Simulation summary

## VCr4Al (P4/mmm), (101) surface, 5.5 Å film
GGA-PBEsol results
mean nearest-neighbor separation: 2.286 Å
geometric slab thickness excluding atomic radii: 4.078 Å
smallest interatomic separation: 2.158 Å

## monoclinic Nb2MoSe6 (C2/m), ultrathin sheet, 2 layers
r²SCAN+D3(BJ) results
mean nearest-neighbor separation: 2.535 Å
thickness t measured between outermost atomic centres: 9.975 Å
average interlayer spacing: 6.423 Å

## Pd4Te (P-421c), (001) surface, 5.7 Å film
r²SCAN results
mean nearest-neighbor separation: 2.619 Å
geometric slab thickness excluding atomic radii: 4.148 Å
smallest interatomic separation: 2.592 Å

## orthorhombic Ba3MgGe2(1 0 0) (Ibam), 11.5 Å film
r²SCAN results
mean nearest-neighbor separation: 3.049 Å
geometric slab thickness excluding atomic radii: 11.82 Å
smallest interatomic separation: 2.801 Å

## orthorhombic W2MoVO8(0 1 0) (Cmm2), 3.4 Å film
r²SCAN results
remark: doubtful
mean nearest-neighbor separation: 1.895 Å
geometric slab thickness excluding atomic radii: 2.605 Å
smallest interatomic separation: 1.847 Å

## rhombohedral PdCu(11-20) (R-3m), 9.4 Å film
r²SCAN results
mean nearest-neighbor separation: 2.561 Å
geometric slab thickness excluding atomic radii: 8.101 Å
smallest interatomic separation: 2.492 Å

## monoclinic TaNb6Mo2(1 0 0) (C2/m), 19.5 Å film
r²SCAN results
mean nearest-neighbor separation: 2.737 Å
geometric slab thickness excluding atomic radii: 18.00 Å
smallest interatomic separation: 2.614 Å

## tetragonal Fe2Pt3Ni(1 0 1) (P4/mmm), 10.4 Å film
GGA-PBEsol results
mean nearest-neighbor separation: 2.557 Å
geometric slab thickness excluding atomic radii: 9.354 Å
smallest interatomic separation: 2.452 Å

## BaCuSnSb (Cmcm), (001) surface, 12.0 Å film
r²SCAN results
mean nearest-neighbor separation: 2.831 Å
geometric slab thickness excluding atomic radii: 9.773 Å
smallest interatomic separation: 2.572 Å

## tetragonal RhPt4Al5(1 0 1) (P4/m), 5.6 Å film
r²SCAN results
mean nearest-neighbor separation: 2.453 Å
geometric slab thickness excluding atomic radii: 4.771 Å
smallest interatomic separation: 2.429 Å

## monoclinic AgSbTe2(0 1 0) (C2/m), 6.5 Å film
r²SCAN results
mean nearest-neighbor separation: 2.923 Å
geometric slab thickness excluding atomic radii: 4.257 Å
smallest interatomic separation: 2.905 Å

## LiTaCoGa (F-43m), (110) surface, 4.1 Å film
r²SCAN results
mean nearest-neighbor separation: 2.500 Å
geometric slab thickness excluding atomic radii: 4.612 Å
smallest interatomic separation: 2.334 Å

## orthorhombic In3Ga2PSb4(1 0 0) (Imm2), 6.6 Å film
r²SCAN results
mean nearest-neighbor separation: 2.657 Å
geometric slab thickness excluding atomic radii: 5.191 Å
smallest interatomic separation: 2.353 Å

## Zr2Co2Sn, (100) film, about 11 Å thick (on the ordered crystal's own axes), with Ir for the outermost Co
GGA-PBEsol results
mean nearest-neighbor separation: 2.610 Å
thickness t measured between outermost atomic centres: 9.196 Å
nearest-neighbor distance between a substituted site and the rest of the film: 2.622 Å

## rhombohedral TiMoC(11-20) (R3m), 6.0 Å film
r²SCAN results
mean nearest-neighbor separation: 2.038 Å
geometric slab thickness excluding atomic radii: 4.580 Å
smallest interatomic separation: 2.012 Å

## Mg4In5Ga, film, in (001) orientation,, about 14 Å thick (on the ordered crystal's own axes), with Hg for the outermost In
GGA-PBEsol results
mean nearest-neighbor separation: 2.930 Å
thickness t measured between outermost atomic centres: 11.61 Å
nearest-neighbor distance between a substituted site and the rest of the film: 2.844 Å

## AgHg2InS4 (Cm), (010) surface, 4.1 Å film
r²SCAN results
mean nearest-neighbor separation: 2.400 Å
geometric slab thickness excluding atomic radii: 3.161 Å
smallest interatomic separation: 2.385 Å

## trigonal Ti2TaRu6Al3(10-10) (P-3m1), 3.7 Å film
r²SCAN results
mean nearest-neighbor separation: 2.445 Å
geometric slab thickness excluding atomic radii: 2.535 Å
smallest interatomic separation: 2.222 Å

## trigonal Co6PdNi(11-20) (P3m1), 3.8 Å film
r²SCAN results
mean nearest-neighbor separation: 2.359 Å
geometric slab thickness excluding atomic radii: 2.962 Å
smallest interatomic separation: 2.240 Å

## tetragonal ZrCo4P2(0 0 1) (P4_2/mnm), 8.7 Å film
GGA-PBEsol results
mean nearest-neighbor separation: 2.265 Å
geometric slab thickness excluding atomic radii: 7.183 Å
smallest interatomic separation: 2.178 Å

## Si2CGe (Fmm2), (110) surface, 9.7 Å film
r²SCAN results
mean nearest-neighbor separation: 1.894 Å
geometric slab thickness excluding atomic radii: 8.534 Å
smallest interatomic separation: 1.770 Å

## TaMoFe4, film, in (10-10) orientation,, about 8 Å thick, with Co for the outermost Fe
GGA-PBEsol results
mean nearest-neighbor separation: 2.404 Å
thickness t measured between outermost atomic centres: 6.822 Å
nearest-neighbor distance between a substituted site and the rest of the film: 2.344 Å

## tetragonal Sr4PbS5(1 1 0) (I4/m), 13.3 Å film
HSE results
mean nearest-neighbor separation: 2.880 Å
geometric slab thickness excluding atomic radii: 12.12 Å
smallest interatomic separation: 2.810 Å

## tetragonal SrB2C2(1 0 0) (I4/mcm), 10.8 Å film
HSE results
mean nearest-neighbor separation: 1.739 Å
geometric slab thickness excluding atomic radii: 9.724 Å
smallest interatomic separation: 1.415 Å